Calculated properties

polar orthorhombic (Pca21) Hf0.5Zr0.5O2 with S on 6.25% of the anion sites, σ = 0, single SQS configuration, Hf16Zr16O60S4; LDA; direction-averaged clamped-strain static permittivity: 25.2; εa at fixed strain (static, long axis): 21.7; strain-clamped static dielectric constant εbb: 25.3; low-frequency dielectric constant along [001], the polar axis, at constant strain: 28.5
oxygen on the nitrogen site in freestanding monolayer h-BN; dielectric-dependent range-separated hybrid r2SCAN (remark: such values missed their lab check); (+/0) defect level above the top of the valence band: 5.17 eV; defect level ε(+1/0) with respect to the vacuum level: -2.68 eV
cubic ZnS (space group F-43m, No. 216), perfect dislocation with an angle of 60° between Burgers vector and line direction, Burgers vector 1/2⟨110⟩, line along ⟨110⟩, glide plane (111), core structure: glide set, with a 5/7 ring and a single period, dipole array with cores 19 Å apart; HSE06 on r2SCAN geometries (remark: the same calculation in r2SCAN missed its lab check; depends a little on where the elastic correction puts the line; the structures' cores lie at unlike spacings); relative core energy ΔE_core (vs the r2SCAN ground-state core, mean of S and Zn cores): 0.111 eV/Å
Ti substituting for Sc at the Σ5 (310)[001] symmetric tilt grain boundary in L1_2-Al3Sc, one impurity atom per 1.06 nm²; r²SCAN (remark: not checked against measurements); min E_seg vs. substitutional solute in bulk Al3Sc (E_seg < 0: segregation favored): -0.25 eV